Compound; Symmetry; Functional; Result
Fe13O15; P-1, triclinic; r2SCAN+U; "elastic tensor component C24 7.3 GPa; elastic tensor component C25 -2.9 GPa; elastic tensor component C26 5.4 GPa; elastic tensor component C34 12.5 GPa; elastic tensor component C35 -1.9 GPa; elastic tensor component C36 4.0 GPa"
TiTa3W4; Immm, orthorhombic; DFT (r2SCAN); "elastic tensor component C11 351 GPa; elastic tensor component C12 200 GPa; elastic tensor component C13 178 GPa; elastic tensor component C22 335 GPa; elastic tensor component C23 183 GPa; elastic tensor component C33 335 GPa"
Ca4Te3S; P2/c, monoclinic; r2SCAN+rVV10; "average Bader volume of Ca 14.4 Å3; average Bader volume of Te 47.4 Å3; average Bader volume of S 37.1 Å3"
AcCoIO6; P312, trigonal; DFT (r2SCAN); "E above hull 22 meV/atom; cohesive energy E_c 4.55 eV per atom; theoretical density 6.59 g/cc; heat of formation with spin-orbit effects included -1.587 eV per atom"
Ba3BiO6; R-3, rhombohedral; DFT (r2SCAN); "resistivity–mean free path product along the worst axis 89.5 ×10⁻¹⁶ Ω m²; spin polarisation of the current -100 %"
Ca3Ag7Zn4; C2/m; DFT (r2SCAN); "volume-specific absorption cross-section σ_abs/V of a small sphere in H₂O (400–700 nm) 22 μm²/μm³; volume-specific absorption cross-section σ_abs/V of a small sphere in H₂O (700–1350 nm) 2.8 μm²/μm³"
Sr4Ru6O18Cl; I23, cubic; DFT (r2SCAN); "elastic tensor component C11 173 GPa; elastic tensor component C12 49.1 GPa; elastic tensor component C44 33.2 GPa"
La2NiZn3Ga4; P-4m2, tetragonal; DFT (r2SCAN); "hyperbolic bandwidth 0.00 eV; mean ε2 over 800–2500 nm (interband only, no Drude term) 33"